formula & space group & case & method & resistivity at 300 K [μΩ cm] & experimental value \\
\hline
Ni3S2 & R32 & - & r²SCAN & 18 & - \\
rutile iridium(IV) oxide & - & -2% uniaxial strain along [110] & GGA-PBEsol & 8 & unstrained IrO2 (rutile, P42/mnm): resistivity 49 μΩ cm (300 K) \\
AgHfNi & I4mm, tetragonal & - & GGA-PBEsol & 13 & - \\
AgAl & P2/m & - & r²SCAN & 9 & - \\